compound; space group; system; method; remark; result
ZrSiO4; I41/amd; F on O's site next to Y on Zr's site, in its lowest form at each charge; HSE06; "the supercell may bias an open shell's anisotropy; a charge isn't stable at this strain; not checked against measurements"; change in defect formation energy at -2% biaxial strain in the (001) plane for charge state +1, with the Fermi level at the VBM 311 meV
argutite (GeO2); -; point defect Hg_Ge, lowest-energy configuration for each charge state; HSE06; "the supercell may bias an open shell's anisotropy; it may have changed its form; not checked against measurements"; change in defect formation energy at -2% biaxial strain in the (001) plane for charge state -1, with the Fermi level at the VBM 517 meV